Relaxed structures from a DFT study of vanadium (V, which isn't a vacancy) on In's site in InAl3As4 (P-43m)

They can include metastable forms and reference structures, such as a clean host or a free molecule. Learned potentials proposed many of the starting structures, and made any amorphous part.

A periodic cell (Al18As24In5V, charge -1, net moment 3 μB), relaxed in HSE06:
48
Lattice="-5.7807 -5.7807 5.7807 -5.7807 5.7807 5.7807 -5.7807 0 -11.5614" pbc="T T T"
As -10.064 -1.504 -7.277
As -7.28 1.509 -7.29
Al -8.706 -2.924 -5.768
In -5.777 -0.001 -5.791
Al -8.677 2.92 -5.817
As -10.128 -4.348 -4.361
As -7.298 -1.505 -4.292
As -10.056 1.531 -4.285
Al -11.542 -2.927 -2.94
Al -5.786 -2.875 -2.893
Al -8.674 0.013 -2.903
Al -2.861 0.041 -2.86
Al -11.589 2.92 -2.909
As -7.288 -4.27 -1.51
As -10.059 -1.511 -1.528
As -4.265 -1.502 -1.513
As -15.822 -1.444 -1.515
As -13.061 1.512 -1.51
As -7.28 1.511 -1.507
As -10.047 4.282 -1.522
Al -8.668 -2.874 -0.003
In -11.564 -0.006 -0.013
In -5.771 -0.004 0.004
Al -8.671 2.903 -0.003
As -10.049 -4.27 1.502
As -13.072 -1.501 1.506
As -7.275 -1.509 1.52
As -1.526 -1.451 1.517
As -10.06 1.51 1.501
As -4.278 1.514 1.504
As -7.293 4.283 1.514
Al -11.553 -2.877 2.884
Al -5.796 -2.928 2.932
Al -14.478 0.041 2.852
Al -8.663 0.012 2.894
Al -2.905 0 2.902
Al -5.752 2.924 2.903
As -10.04 -1.507 4.281
As -7.284 1.532 4.278
As -7.209 -4.35 4.354
Al -8.632 -2.924 5.761
In -11.56 -0.004 5.781
In -5.78 0.006 5.777
Al -8.664 2.916 5.812
V -5.784 5.663 5.784
As -7.276 -1.504 7.272
As -10.061 1.506 7.284
Al -8.657 -0.002 8.656

A periodic cell (Al18As24In5V, charge -2, net moment 4 μB), relaxed in HSE06:
48
Lattice="-5.7807 -5.7807 5.7807 -5.7807 5.7807 5.7807 -5.7807 0 -11.5614" pbc="T T T"
As -7.244 -1.434 -10.092
As -7.305 1.507 -7.299
Al -8.713 -2.948 -5.757
In -5.792 0.006 -5.808
Al -8.705 2.936 -5.83
As -10.086 -4.351 -4.301
As -7.296 -1.503 -4.295
As -10.058 1.53 -4.285
Al -11.54 -2.942 -2.933
Al -5.79 -2.871 -2.885
Al -14.464 -0.042 -2.872
Al -8.679 0.013 -2.907
Al -2.872 0.035 -2.883
Al -11.604 2.927 -2.922
As -7.274 -4.269 -1.486
As -10.064 -1.502 -1.52
As -4.26 -1.503 -1.514
As -13.069 1.5 -1.513
As -7.281 1.515 -1.513
As -10.053 4.272 -1.518
Al -8.667 -2.863 0
In -11.571 -0.002 -0.007
In -5.765 0.003 -0.003
Al -8.671 2.902 -0.002
As -10.065 -4.269 1.481
As -13.079 -1.503 1.508
As -7.268 -1.498 1.514
As -10.061 1.513 1.507
As -4.271 1.504 1.508
As -7.287 4.273 1.511
Al -11.553 -2.872 2.877
Al -5.796 -2.946 2.925
Al -14.467 0.035 2.878
Al -8.659 0.014 2.898
Al -2.877 -0.041 2.867
Al -5.737 2.93 2.919
As -7.25 -4.35 4.293
As -10.042 -1.505 4.284
As -4.278 -1.524 4.279
As -7.282 1.53 4.28
Al -8.626 -2.946 5.749
V -5.785 -5.771 5.782
In -11.545 0.003 5.798
In -5.778 -0.01 5.776
Al -8.638 2.934 5.825
As -7.279 -1.521 7.274
As -10.033 1.502 7.29
As -10.1 -1.427 10.091

A periodic cell (Al18As24In5V, charge -4), relaxed in HSE06:
48
Lattice="-5.7807 -5.7807 5.7807 -5.7807 5.7807 5.7807 -5.7807 0 -11.5614" pbc="T T T"
As -7.28 1.495 -7.303
Al -8.748 -2.956 -5.774
In -5.774 -0.033 -5.794
Al -8.714 2.887 -5.85
As -10.153 -4.418 -4.392
As -7.321 -1.514 -4.307
As -10.053 1.508 -4.271
Al -11.543 -2.966 -2.979
Al -5.796 -2.839 -2.897
Al -8.674 -0.022 -2.888
Al -2.884 0.028 -2.867
Al -11.63 2.9 -2.948
As -10.069 4.26 -1.551
As -7.297 -4.263 -1.51
As -10.09 -1.526 -1.535
As -4.258 -1.528 -1.504
As -13.074 1.503 -1.507
As -7.292 1.521 -1.513
Al -8.679 -2.835 -0.005
In -11.577 -0.04 -0.006
In -5.788 -0.027 -0.022
Al -8.681 2.941 -0.006
As -1.463 -1.409 1.424
As -10.066 -4.266 1.492
As -13.105 -1.527 1.493
As -7.273 -1.516 1.519
As -10.076 1.521 1.487
As -4.292 1.498 1.495
As -7.298 4.264 1.534
Al -5.818 -2.971 2.949
Al -11.564 -2.839 2.879
Al -14.478 0.022 2.855
Al -8.693 -0.009 2.867
Al -2.878 -0.001 2.861
Al -5.734 2.894 2.932
As -10.044 -1.511 4.288
As -4.289 -1.517 4.262
As -7.31 1.503 4.265
As -7.21 -4.4 4.375
Al -8.625 -2.955 5.756
In -11.59 -0.027 5.774
In -5.781 0.016 5.771
Al -8.647 2.877 5.838
V -5.792 5.734 5.768
As -7.29 -1.512 7.271
As -10.08 1.49 7.287
Al -8.695 0 8.687
As -10.116 -1.412 10.113

A periodic cell (Al18As24In5V, charge -4, net moment 4 μB), relaxed in HSE06:
48
Lattice="-5.7807 -5.7807 5.7807 -5.7807 5.7807 5.7807 -5.7807 0 -11.5614" pbc="T T T"
Al -8.636 -0.061 -8.705
As -7.286 1.5 -7.306
Al -8.717 -2.905 -5.752
In -11.554 -0.07 -5.776
In -5.781 0.001 -5.81
Al -8.719 2.927 -5.84
V -11.503 5.706 -5.764
As -10.122 -4.285 -4.327
As -7.285 -1.492 -4.291
As -10.083 1.521 -4.299
Al -11.544 -2.892 -2.929
Al -8.716 -0.003 -2.931
Al -11.62 2.939 -2.937
Al -5.794 2.869 -2.899
Al -14.488 -0.059 -2.845
Al -2.848 0.065 -2.848
As -7.309 -4.288 -1.516
As -10.071 -1.497 -1.501
As -4.266 -1.522 -1.524
As -13.086 1.503 -1.505
As -7.308 1.49 -1.518
As -10.062 4.264 -1.534
Al -8.67 -2.901 0.001
In -11.598 -0.011 -0.006
In -5.765 0.015 -0.02
Al -8.681 2.866 -0.005
As -1.498 -1.464 1.435
As -10.062 -4.278 1.499
As -13.109 -1.518 1.498
As -7.28 -1.502 1.492
As -10.078 1.5 1.501
As -4.271 1.484 1.498
As -7.303 4.271 1.499
Al -14.527 0.033 2.821
Al -5.826 -2.954 2.921
Al -8.667 0.032 2.891
Al -11.574 2.872 2.894
Al -5.779 2.877 2.888
As -10.073 -1.505 4.264
As -4.28 -1.526 4.253
As -7.282 1.495 4.291
As -4.337 4.28 4.261
As -7.208 -4.352 4.358
Al -8.652 -2.947 5.732
In -11.568 0.03 5.785
Al -8.664 2.888 5.806
As -7.315 -1.517 7.281
As -10.062 1.487 7.304

A periodic cell (Al18As24In5V, charge -3, net moment 5 μB), relaxed in HSE06:
48
Lattice="-5.7807 -5.7807 5.7807 -5.7807 5.7807 5.7807 -5.7807 0 -11.5614" pbc="T T T"
As -10.043 -1.516 -7.294
As -7.285 1.501 -7.31
In -5.771 0.019 -5.803
Al -8.694 2.908 -5.826
V -11.541 5.732 -5.793
Al -8.709 -2.917 -5.748
As -10.129 -4.304 -4.341
As -7.276 -1.486 -4.283
As -10.067 1.519 -4.289
Al -11.536 -2.91 -2.928
Al -5.786 -2.886 -2.886
Al -14.486 -0.046 -2.851
Al -8.683 0.022 -2.908
Al -11.602 2.918 -2.92
Al -2.833 0.053 -2.836
As -7.3 -4.27 -1.509
As -10.057 -1.49 -1.503
As -4.252 -1.511 -1.517
As -13.086 1.509 -1.507
As -7.28 1.509 -1.507
As -10.045 4.274 -1.523
Al -8.668 -2.876 0.003
In -11.585 0.007 -0.007
In -5.749 0.007 -0.007
Al -8.671 2.887 -0.001
As -10.044 -4.273 1.507
As -13.086 -1.507 1.507
As -7.272 -1.489 1.501
As -10.065 1.508 1.504
As -4.253 1.504 1.5
As -7.292 4.278 1.515
Al -2.854 -0.05 2.849
Al -14.507 0.053 2.832
Al -11.559 -2.887 2.878
Al -5.804 -2.92 2.93
Al -8.656 0.023 2.897
Al -5.747 2.904 2.908
As -7.214 -4.31 4.348
As -10.064 -1.486 4.27
As -7.278 1.516 4.288
As -4.309 4.29 4.301
Al -8.636 -2.911 5.743
In -11.565 0.021 5.792
In -5.778 -0.043 5.776
Al -8.646 2.912 5.824
As -7.244 4.315 7.235
As -7.297 -1.511 7.29
As -10.055 1.5 7.306

A periodic cell (Al18As24In5V, charge -4, net moment 2 μB), relaxed in HSE06:
48
Lattice="-5.7807 -5.7807 5.7807 -5.7807 5.7807 5.7807 -5.7807 0 -11.5614" pbc="T T T"
As -7.312 1.51 -7.297
Al -8.703 -2.952 -5.755
In -5.799 0.007 -5.805
Al -8.7 2.947 -5.826
V -11.57 5.765 -5.771
As -10.082 -4.367 -4.309
As -13.044 -1.536 -4.295
As -7.298 -1.5 -4.285
As -10.067 1.543 -4.289
Al -11.529 -2.953 -2.93
Al -5.786 -2.875 -2.889
Al -14.44 -0.043 -2.894
Al -8.683 0.025 -2.912
Al -2.884 0.037 -2.894
Al -11.6 2.938 -2.915
As -7.263 -4.264 -1.48
As -10.052 -1.504 -1.526
As -4.266 -1.497 -1.517
As -13.063 1.496 -1.518
As -7.286 1.51 -1.505
As -10.049 4.281 -1.513
Al -8.667 -2.867 0.001
In -11.562 -0.01 -0.014
In -5.773 -0.003 0.003
Al -8.674 2.897 -0.002
As -10.079 -4.264 1.479
As -13.073 -1.496 1.511
As -7.278 -1.5 1.52
As -1.486 -1.424 1.487
As -10.06 1.508 1.504
As -4.276 1.503 1.514
As -7.293 4.28 1.504
Al -5.803 -2.955 2.919
Al -11.56 -2.876 2.883
Al -14.454 0.038 2.888
Al -8.655 0.025 2.902
Al -2.898 -0.038 2.887
Al -5.742 2.943 2.913
As -7.247 -4.37 4.298
As -10.038 -1.508 4.274
As -4.287 -1.541 4.285
As -7.277 1.543 4.284
Al -8.629 -2.952 5.745
In -11.537 -0.002 5.792
In -5.776 -0.011 5.772
Al -8.647 2.941 5.819
As -10.029 1.501 7.288
As -10.085 -1.407 10.077

A periodic cell (Al18As24In5V, charge +2), relaxed in DD-RSH-CAM:
48
Lattice="-5.7807 -5.7807 5.7807 -5.7807 5.7807 5.7807 -5.7807 0 -11.5614" pbc="T T T"
Al -8.661 0.076 -8.671
As -7.309 1.54 -7.246
Al -8.668 -2.891 -5.849
In -5.794 -0.004 -5.747
Al -8.685 2.921 -5.714
As -10.182 -4.386 -4.401
As -7.319 -1.548 -4.283
As -10.046 1.487 -4.274
Al -11.624 -2.893 -2.894
Al -8.663 -0.022 -2.887
Al -2.888 -0.049 -2.882
Al -11.486 2.921 -2.913
Al -5.776 2.871 -2.878
As -13.038 1.546 -1.552
As -7.308 -4.286 -1.544
As -10.043 -1.562 -1.543
As -4.309 -1.497 -1.506
As -7.289 1.49 -1.501
As -10.056 4.297 -1.487
Al -8.669 -2.924 -0.002
In -11.531 -0.005 -0.05
In -5.803 -0.005 0.037
Al -8.669 2.881 -0.003
As -1.382 -1.364 1.375
As -10.033 -4.286 1.537
As -7.292 -1.557 1.535
As -13.027 -1.493 1.496
As -10.049 1.49 1.495
As -4.306 1.546 1.546
As -7.282 4.3 1.479
Al -5.718 -2.895 2.887
Al -14.45 -0.05 2.874
Al -8.677 -0.023 2.88
Al -11.566 2.87 2.87
Al -5.853 2.923 2.906
As -4.246 -1.481 4.242
As -10.019 -1.551 4.275
As -7.292 1.487 4.266
As -7.159 -4.389 4.4
In -11.54 -0.004 5.736
Al -8.655 2.917 5.708
V -5.784 -5.762 5.785
Al -8.671 -2.892 5.844
In -5.777 0.006 5.774
As -10.031 1.537 7.245
As -7.311 -1.474 7.31
Al -8.678 0.074 8.665
As -10.188 -1.357 10.189

A periodic cell (Al18As24In5V, charge +2), relaxed in DD-RSH-CAM:
48
Lattice="-5.7807 -5.7807 5.7807 -5.7807 5.7807 5.7807 -5.7807 0 -11.5614" pbc="T T T"
Al -8.673 0.074 -8.664
As -7.303 1.535 -7.252
Al -8.659 -2.877 -5.847
In -5.787 -0.003 -5.757
Al -8.674 2.908 -5.714
As -10.107 -4.323 -4.33
As -7.31 -1.537 -4.285
As -10.043 1.483 -4.272
Al -11.622 -2.881 -2.887
Al -8.659 -0.021 -2.886
Al -2.902 -0.05 -2.898
Al -11.484 2.907 -2.902
Al -5.771 2.871 -2.88
As -7.305 -4.281 -1.532
As -10.046 -1.549 -1.536
As -4.307 -1.502 -1.512
As -13.037 1.541 -1.539
As -7.285 1.496 -1.505
As -10.051 4.29 -1.486
As -15.896 -1.43 -1.443
Al -8.667 -2.913 -0.002
In -11.537 -0.006 -0.035
In -5.797 -0.004 0.023
Al -8.669 2.875 -0.004
As -1.458 -1.443 1.449
As -10.036 -4.28 1.523
As -13.028 -1.499 1.502
As -7.287 -1.544 1.527
As -10.052 1.496 1.499
As -4.305 1.542 1.537
As -7.287 4.293 1.477
Al -5.721 -2.883 2.878
Al -14.436 -0.052 2.889
Al -8.68 -0.023 2.878
Al -11.571 2.871 2.871
Al -5.857 2.911 2.896
As -4.253 -1.479 4.248
As -7.231 -4.326 4.327
As -10.026 -1.541 4.276
As -7.296 1.482 4.265
In -11.547 -0.006 5.745
Al -8.666 2.904 5.708
V -5.786 -5.766 5.788
Al -8.677 -2.878 5.842
In -5.777 0.009 5.775
As -10.038 1.531 7.249
As -7.306 -1.471 7.305
Al -8.667 0.074 8.659

A periodic cell (Al18As24In5V, charge +1, net moment 1 μB), relaxed in DD-RSH-CAM:
48
Lattice="-5.7807 -5.7807 5.7807 -5.7807 5.7807 5.7807 -5.7807 0 -11.5614" pbc="T T T"
Al -8.649 0.046 -8.684
As -7.282 1.526 -7.272
V -11.558 -5.773 -5.782
Al -8.663 -2.88 -5.826
In -5.772 -0.002 -5.77
Al -8.678 2.897 -5.757
As -10.112 -4.335 -4.378
As -7.29 -1.525 -4.29
As -10.041 1.486 -4.277
Al -11.588 -2.898 -2.915
Al -8.656 -0.018 -2.895
Al -2.876 -0.033 -2.884
Al -11.522 2.909 -2.927
Al -5.775 2.88 -2.889
As -7.298 -4.279 -1.546
As -10.041 -1.544 -1.537
As -4.284 -1.51 -1.51
As -13.052 1.536 -1.542
As -7.281 1.494 -1.505
As -10.053 4.279 -1.511
As -15.898 -1.426 -1.416
Al -8.663 -2.914 -0.01
In -11.545 -0.005 -0.045
In -5.778 -0.004 0.018
Al -8.663 2.888 -0.01
As -10.032 -4.28 1.523
As -13.042 -1.508 1.485
As -7.282 -1.541 1.514
As -10.045 1.493 1.485
As -4.279 1.537 1.521
As -7.273 4.283 1.488
Al -5.744 -2.901 2.894
Al -14.45 -0.035 2.862
Al -8.67 -0.019 2.873
Al -11.555 2.88 2.866
Al -5.806 2.913 2.906
As -4.248 -1.486 4.24
As -10.036 -1.528 4.266
As -7.286 1.486 4.254
As -7.217 -4.339 4.363
In -11.553 -0.004 5.742
Al -8.652 2.893 5.736
Al -8.663 -2.88 5.805
In -5.771 0.001 5.767
As -7.22 4.348 7.184
As -7.298 -1.48 7.298
As -10.049 1.523 7.254
Al -8.681 0.045 8.663

A periodic cell (Al18As24In5V, net moment 2 μB), relaxed in DD-RSH-CAM:
48
Lattice="-5.7807 -5.7807 5.7807 -5.7807 5.7807 5.7807 -5.7807 0 -11.5614" pbc="T T T"
Al -8.658 0.006 -8.682
As -7.293 1.517 -7.283
Al -8.683 -2.901 -5.791
In -5.783 -0.001 -5.784
Al -8.686 2.911 -5.784
As -10.114 -4.328 -4.339
As -7.293 -1.515 -4.283
As -10.051 1.51 -4.276
Al -11.566 -2.904 -2.91
Al -8.67 -0.004 -2.895
Al -2.875 0.006 -2.877
Al -11.56 2.913 -2.913
Al -5.778 2.888 -2.891
As -7.291 -4.28 -1.517
As -10.053 -1.521 -1.52
As -4.274 -1.506 -1.512
As -13.063 1.52 -1.524
As -7.284 1.5 -1.504
As -10.051 4.278 -1.513
As -15.895 -1.436 -1.445
Al -8.669 -2.898 -0.003
In -11.561 -0.003 -0.021
In -5.774 -0.002 0.011
Al -8.669 2.893 -0.002
As -1.45 -1.439 1.443
As -10.049 -4.28 1.51
As -13.064 -1.504 1.503
As -7.284 -1.518 1.512
As -10.055 1.5 1.498
As -4.277 1.52 1.519
As -7.286 4.282 1.505
Al -5.775 -2.904 2.903
Al -14.464 0.005 2.869
Al -8.669 -0.003 2.888
Al -11.562 2.888 2.884
Al -5.781 2.914 2.907
As -7.228 -4.329 4.335
As -10.043 -1.518 4.275
As -4.266 -1.5 4.264
As -7.288 1.51 4.271
V -5.783 -5.772 5.782
Al -8.656 -2.902 5.787
In -11.552 -0.002 5.772
In -5.778 0.004 5.776
Al -8.655 2.909 5.779
As -7.291 -1.496 7.29
As -10.048 1.515 7.279
Al -8.683 0.005 8.678

A periodic cell (Al18As24In5V, charge -1, net moment 3 μB), relaxed in DD-RSH-CAM:
48
Lattice="-5.7807 -5.7807 5.7807 -5.7807 5.7807 5.7807 -5.7807 0 -11.5614" pbc="T T T"
As -7.277 1.509 -7.292
Al -8.7 -2.917 -5.765
In -5.775 -0.002 -5.793
Al -8.672 2.916 -5.818
As -10.116 -4.333 -4.35
As -7.293 -1.502 -4.288
As -10.054 1.533 -4.285
Al -11.537 -2.92 -2.934
Al -5.784 -2.876 -2.892
Al -8.674 0.014 -2.902
Al -2.863 0.045 -2.865
Al -11.587 2.913 -2.9
As -7.285 -4.269 -1.507
As -15.808 -1.461 -1.531
As -10.056 -1.507 -1.524
As -4.262 -1.502 -1.516
As -13.063 1.509 -1.505
As -7.281 1.512 -1.506
As -10.043 4.281 -1.524
Al -8.668 -2.875 -0.003
In -11.565 -0.007 -0.01
In -5.77 -0.005 0.001
Al -8.671 2.903 -0.002
As -10.052 -4.268 1.5
As -13.075 -1.501 1.509
As -7.279 -1.504 1.515
As -1.545 -1.475 1.537
As -10.059 1.51 1.501
As -4.276 1.513 1.5
As -7.296 4.282 1.516
Al -11.556 -2.877 2.884
Al -5.8 -2.92 2.925
Al -14.475 0.045 2.856
Al -8.664 0.014 2.894
Al -2.911 0.001 2.908
Al -5.751 2.918 2.896
As -7.218 -4.334 4.34
As -10.043 -1.506 4.278
As -4.285 -1.507 4.286
As -7.284 1.534 4.277
Al -8.635 -2.918 5.756
In -11.562 -0.006 5.782
In -5.78 0.008 5.777
Al -8.671 2.91 5.811
V -5.788 5.652 5.788
As -7.274 -1.506 7.271
As -10.065 1.505 7.286
Al -8.652 -0.002 8.65

A periodic cell (Al18As24In5V, charge -2, net moment 4 μB), relaxed in DD-RSH-CAM:
48
Lattice="-5.7807 -5.7807 5.7807 -5.7807 5.7807 5.7807 -5.7807 0 -11.5614" pbc="T T T"
As -7.284 1.51 -7.288
Al -8.696 -2.914 -5.759
In -5.781 0.008 -5.794
Al -8.678 2.93 -5.814
As -10.117 -4.331 -4.345
As -7.293 -1.5 -4.282
As -10.066 1.534 -4.294
Al -11.536 -2.914 -2.926
Al -5.783 -2.891 -2.891
Al -8.686 0.025 -2.912
Al -2.852 0.047 -2.861
Al -11.583 2.925 -2.897
Al -5.781 2.889 -2.896
As -7.288 -4.269 -1.506
As -10.053 -1.506 -1.522
As -4.261 -1.501 -1.521
As -13.062 1.506 -1.506
As -7.287 1.507 -1.506
As -10.043 4.284 -1.515
Al -8.669 -2.888 0
In -11.568 -0.003 -0.009
In -5.766 0.001 -0.002
Al -8.672 2.887 0
As -10.055 -4.269 1.505
As -13.076 -1.499 1.511
As -7.279 -1.501 1.513
As -1.541 -1.478 1.539
As -10.059 1.506 1.505
As -4.275 1.511 1.5
As -7.294 4.284 1.507
Al -5.799 -2.914 2.914
Al -14.485 0.048 2.853
Al -8.651 0.026 2.903
Al -2.907 -0.017 2.903
Al -5.753 2.93 2.894
As -7.214 -4.331 4.332
As -10.042 -1.504 4.27
As -4.278 -1.512 4.28
As -7.271 1.535 4.285
Al -8.637 -2.914 5.749
In -11.556 0.003 5.781
In -5.779 -0.021 5.777
Al -8.665 2.924 5.805
V -5.79 5.653 5.789
As -7.281 -1.51 7.277
As -10.056 1.504 7.28
Al -8.655 -0.02 8.656
As -10.035 -1.461 10.032

A periodic cell (Al18As24In5V, charge -4), relaxed in DD-RSH-CAM:
48
Lattice="-5.7807 -5.7807 5.7807 -5.7807 5.7807 5.7807 -5.7807 0 -11.5614" pbc="T T T"
As -7.279 1.493 -7.305
Al -8.711 2.886 -5.85
Al -8.736 -2.954 -5.771
In -5.776 -0.037 -5.796
As -10.136 -4.4 -4.375
As -7.323 -1.51 -4.299
As -10.056 1.513 -4.269
Al -11.542 -2.96 -2.972
Al -5.793 -2.837 -2.898
Al -8.674 -0.017 -2.885
Al -2.892 0.029 -2.877
Al -11.635 2.901 -2.945
As -10.068 4.26 -1.552
As -7.291 -4.262 -1.51
As -10.083 -1.523 -1.534
As -4.256 -1.525 -1.505
As -13.074 1.494 -1.507
As -7.293 1.523 -1.509
Al -8.679 -2.841 -0.005
In -11.577 -0.045 -0.004
In -5.789 -0.027 -0.022
Al -8.681 2.946 -0.005
As -1.476 -1.423 1.43
As -10.075 -4.265 1.488
As -13.108 -1.525 1.496
As -7.278 -1.514 1.518
As -10.077 1.522 1.482
As -4.288 1.49 1.497
As -7.296 4.265 1.536
Al -5.818 -2.967 2.944
Al -11.566 -2.839 2.88
Al -14.474 0.022 2.861
Al -8.694 -0.003 2.864
Al -2.881 -0.009 2.864
Al -5.73 2.891 2.928
As -10.044 -1.508 4.281
As -4.284 -1.522 4.269
As -7.309 1.506 4.262
As -7.229 -4.386 4.357
Al -8.635 -2.954 5.753
In -11.588 -0.027 5.775
In -5.781 0.017 5.771
Al -8.652 2.874 5.838
V -5.791 5.743 5.768
As -7.291 -1.517 7.265
As -10.079 1.485 7.292
Al -8.69 -0.01 8.685
As -10.105 -1.426 10.104

A periodic cell (Al18As24In5V, charge -4, net moment 4 μB), relaxed in DD-RSH-CAM:
48
Lattice="-5.7807 -5.7807 5.7807 -5.7807 5.7807 5.7807 -5.7807 0 -11.5614" pbc="T T T"
As -7.28 1.474 -7.283
Al -8.74 -2.957 -5.764
In -5.762 -0.035 -5.789
Al -8.692 2.854 -5.815
As -10.148 -4.351 -4.319
As -7.316 -1.513 -4.3
As -10.074 1.509 -4.263
Al -11.561 -2.933 -2.925
Al -5.794 -2.861 -2.902
Al -8.673 -0.004 -2.891
Al -2.892 0.027 -2.875
Al -11.623 2.907 -2.93
As -7.297 -4.262 -1.511
As -15.79 -1.54 -1.549
As -10.071 -1.514 -1.526
As -4.255 -1.528 -1.519
As -13.085 1.497 -1.506
As -7.29 1.519 -1.514
As -10.055 4.255 -1.546
Al -8.674 -2.854 -0.003
In -11.568 -0.019 -0.007
In -5.788 -0.037 -0.032
Al -8.673 2.921 -0.006
As -10.071 -4.262 1.491
As -13.106 -1.509 1.488
As -7.275 -1.512 1.521
As -1.485 -1.423 1.469
As -10.065 1.518 1.493
As -4.301 1.481 1.492
As -7.298 4.277 1.529
Al -5.816 -2.952 2.946
Al -11.575 -2.856 2.87
Al -14.482 0.028 2.864
Al -8.687 -0.006 2.877
Al -2.9 -0.014 2.882
Al -5.767 2.873 2.908
As -7.293 -4.32 4.342
As -10.065 -1.504 4.274
As -4.286 -1.528 4.272
As -7.319 1.513 4.279
V -5.743 5.697 5.68
Al -8.672 -2.91 5.77
In -11.586 -0.013 5.771
In -5.78 0.005 5.76
Al -8.653 2.908 5.833
As -7.281 -1.509 7.268
As -10.081 1.496 7.29
Al -8.677 -0.006 8.66

A periodic cell (Al18As24In5V, charge -3, net moment 5 μB), relaxed in DD-RSH-CAM:
48
Lattice="-5.7807 -5.7807 5.7807 -5.7807 5.7807 5.7807 -5.7807 0 -11.5614" pbc="T T T"
As -7.241 -1.433 -10.097
As -10.058 -1.521 -7.281
As -7.274 1.486 -7.296
As -10.029 4.234 -7.308
Al -8.716 -2.929 -5.752
In -5.762 -0.003 -5.786
Al -8.673 2.872 -5.806
As -10.131 -4.306 -4.298
As -7.295 -1.499 -4.284
As -10.066 1.515 -4.268
Al -11.543 -2.894 -2.898
Al -5.779 -2.868 -2.892
Al -8.667 0.019 -2.896
Al -2.862 0.038 -2.858
Al -11.601 2.919 -2.914
As -7.289 -4.256 -1.512
As -10.043 -1.49 -1.507
As -4.248 -1.513 -1.51
As -13.084 1.51 -1.506
As -7.278 1.518 -1.501
As -10.049 4.271 -1.524
Al -8.659 -2.864 0.002
In -11.569 0.001 -0.009
In -5.763 -0.009 -0.013
Al -8.668 2.904 -0.001
As -10.048 -4.259 1.501
As -13.086 -1.497 1.501
As -7.268 -1.498 1.516
As -10.063 1.519 1.499
As -4.265 1.492 1.499
As -7.289 4.284 1.517
Al -11.565 -2.876 2.875
Al -5.803 -2.929 2.934
Al -14.487 0.038 2.861
Al -8.666 0.017 2.883
Al -2.878 -0.034 2.878
Al -5.762 2.879 2.894
As -7.273 -4.294 4.342
As -10.065 -1.485 4.257
As -7.297 1.514 4.285
Al -8.674 -2.888 5.757
In -11.567 0.01 5.776
In -5.777 -0.01 5.774
Al -8.643 2.919 5.824
As -7.288 -1.513 7.283
As -10.057 1.505 7.296
Al -8.684 -0.024 8.683
V -11.505 -0.045 11.488

A periodic cell (Al18As24In5V, charge -4, net moment 4 μB), relaxed in DD-RSH-CAM:
48
Lattice="-5.7807 -5.7807 5.7807 -5.7807 5.7807 5.7807 -5.7807 0 -11.5614" pbc="T T T"
As -10.062 -1.522 -7.278
As -7.291 1.514 -7.287
Al -8.696 -2.923 -5.756
In -5.783 0.01 -5.793
Al -8.685 2.941 -5.818
As -10.115 -4.346 -4.346
As -7.297 -1.5 -4.282
As -10.066 1.541 -4.296
Al -11.531 -2.924 -2.929
Al -5.784 -2.889 -2.892
Al -14.418 -0.014 -2.917
Al -8.689 0.028 -2.915
Al -2.857 0.044 -2.865
Al -11.582 2.933 -2.905
Al -5.782 2.89 -2.893
As -7.286 -4.266 -1.504
As -10.049 -1.511 -1.526
As -4.26 -1.503 -1.521
As -13.053 1.509 -1.508
As -7.292 1.511 -1.505
As -10.043 4.285 -1.517
Al -8.667 -2.886 0.002
In -11.561 -0.01 -0.01
In -5.77 -0.002 -0.003
Al -8.674 2.888 0
As -10.059 -4.265 1.505
As -13.077 -1.503 1.512
As -7.28 -1.504 1.518
As -10.057 1.509 1.507
As -4.283 1.516 1.503
As -7.295 4.284 1.508
As -1.555 -1.46 1.552
Al -5.8 -2.924 2.914
Al -14.479 0.044 2.855
Al -8.648 0.029 2.905
Al -2.924 -0.009 2.914
Al -5.754 2.94 2.902
As -7.213 -4.346 4.331
As -10.037 -1.506 4.269
As -7.271 1.541 4.288
Al -8.635 -2.925 5.745
In -11.552 0.002 5.778
In -5.778 -0.023 5.775
Al -8.661 2.93 5.806
V -5.794 5.636 5.795
As -7.276 -1.52 7.272
As -10.05 1.505 7.278
As -10.026 -1.435 10.022
